antipolar o-Hf0.5Zr0.5O2 (011) film (Pbca, freestanding, 8 cation layers thick), indexed on a 10.0 × 5.2 × 5.1 Å cell, Hf and Zr in alternate planes, with 6 H2O taken up on each face per 73 Å² cell / PBEsol on r²SCAN+rVV10 geometries (remark: not checked against measurements) / relative energy ΔE taking the bulk m-phase (P21/c) and isolated H2O at 0 K as zero -23.9 meV per cation / bulk energy of the parent phase with respect to monoclinic P21/c bulk 40.9 meV per cation